GGA-PBE run on SrMg2 (space group Cmcm, No. 63) finished: density of states N(E) averaged over approximately EF ± 0.4 eV = 0.680 states/eV per atom, relative energy E_rel (reference: P63/mmc structure) = 78.42 meV per atom
r²SCAN run on HfWTi2O8 (space group Pm, No. 6), -4.5% [100] uniaxial strain, lateral dimensions fixed finished: density of states N(E) averaged over approximately EF ± 0.4 eV = 0.456 states/eV per atom, E_strain = 21.65 meV per atom, uniaxial stress (tension positive) = -12.89 GPa
optB88-vdW run on ScB7N8 (space group Imm2) (remark: doubtful) finished: density of states N(E) averaged over approximately EF ± 0.4 eV = 0.086 states/eV per atom
PBE+D3(BJ) run on In3Cu5O4 (space group Cm, No. 8) (remark: doubtful) finished: density of states N(E) averaged over approximately EF ± 0.4 eV = 0.207 states/eV per atom
LDA run on Ti2Ni2GeSi (space group P21/m), -1% biaxial strain in the (010) plane (remark: doubtful: the average over energy may be far from the value at the Fermi level itself, and can even change the other way) finished: density of states N(E) averaged over approximately EF ± 0.4 eV = 0.509 states/eV per atom
PBE+D3(BJ) run on AlBSb2 (space group Amm2, No. 38) finished: density of states N(E) averaged over approximately EF ± 0.4 eV = 0.384 states/eV per atom
LDA run on Nb2W2S7Se (space group P3m1, No. 156), [1-100] axis strained uniaxially by +1.5% (remark: doubtful) finished: density of states N(E) averaged over approximately EF ± 0.4 eV = 0.357 states/eV per atom
GFN1-xTB (tight binding) run on Nb2S3Se (space group P-3m1, No. 164) finished: density of states N(E) averaged over approximately EF ± 0.4 eV = 1.007 states/eV per atom, ω_max(Γ) of the simulation cell = 342.7 cm^-1, total energy with respect to the P-6m2 configuration with 15% unlike-atom pairs = 23.36 meV per atom
r²SCAN run on 4Hb-TaSe2 (space group P63/mmc), -3.6% biaxial strain in the (0001) plane finished: density of states N(E) averaged over approximately EF ± 0.4 eV = 0.471 states/eV per atom
PBE+D3(BJ) run on Mo3ReS8 (space group Pmm2, No. 25), [010] axis strained uniaxially by +1% finished: density of states N(E) averaged over approximately EF ± 0.4 eV = 0.240 states/eV per atom
WC run on FeCo2S4 (space group Fd-3m, No. 227) finished: density of states N(E) averaged over approximately EF ± 0.4 eV = 0.668 states/eV per atom
PBEsol+SOC run on TaWMo2Si8 (space group Pmmm) finished: density of states N(E) averaged over approximately EF ± 0.4 eV = 0.221 states/eV per atom
GGA-PBE run on Ag5Pb2O6 (space group P-31m, No. 162), [0001] axis strained uniaxially by -3.6% finished: density of states N(E) averaged over approximately EF ± 0.4 eV = 0.120 states/eV per atom, E_strain = 7.596 meV per atom, uniaxial stress (tension positive) = -4.057 GPa
GGA-PBE run on Nb4S3Se5 (space group P3m1, No. 156), -3% (0001) biaxial strain (remark: doubtful: the average over energy may be far from the value at the Fermi level itself, and can even change the other way) finished: density of states N(E) averaged over approximately EF ± 0.4 eV = 0.680 states/eV per atom
r²SCAN+rVV10 run on Ni5Se8 (space group C2/m, No. 12) finished: density of states N(E) averaged over approximately EF ± 0.4 eV = 0.567 states/eV per atom
LAK run on TaNbN2 (space group P-6), -1% biaxial strain in the (0001) plane (remark: doubtful) finished: density of states N(E) averaged over approximately EF ± 0.4 eV = 0.104 states/eV per atom
GGA-PBEsol run on Ce4MnFe3Si4 (space group P-4m2, No. 115) finished: density of states N(E) averaged over approximately EF ± 0.4 eV = 1.760 states/eV per atom
PW91 run on NbW2C3 (space group P-6m2, No. 187), ordering with P3m1 symmetry, 33% of pairs unlike (remark: doubtful) finished: density of states N(E) averaged over approximately EF ± 0.4 eV = 0.308 states/eV per atom
WC run on V4AlC3 MAX phase (space group P6_3/mmc, No. 194), +3% (0001) biaxial strain finished: density of states N(E) averaged over approximately EF ± 0.4 eV = 0.500 states/eV per atom
GGA-PBE run on SrNiO2 (space group Pnma, No. 62), keeping the SrZnO2 lattice finished: density of states N(E) averaged over approximately EF ± 0.4 eV = 0.368 states/eV per atom, spin polarisation in the vicinity of the Fermi level = -64.94 %, largest local spin magnetic moment μ_spin = 1.498 Bohr magnetons
PBE+D3(BJ) run on NbW3S7Se (space group Pm, No. 6), [100] axis strained uniaxially by +2% finished: density of states N(E) averaged over approximately EF ± 0.4 eV = 0.230 states/eV per atom, E_strain = 4.332 meV per atom, uniaxial stress (tension positive) = 4.066 GPa
GGA-PBEsol run on RuCoSi4 (space group R-3m, No. 166), at p = 8 GPa finished: density of states N(E) averaged over approximately EF ± 0.4 eV = 0.374 states/eV per atom
r²SCAN+D4 run on Mg14AlSb (space group P-6m2, No. 187) finished: density of states N(E) averaged over approximately EF ± 0.4 eV = 0.373 states/eV per atom
r²SCAN+rVV10 run on TiPt4Te6Se4 (space group P3m1, No. 156) finished: density of states N(E) averaged over approximately EF ± 0.4 eV = 0.332 states/eV per atom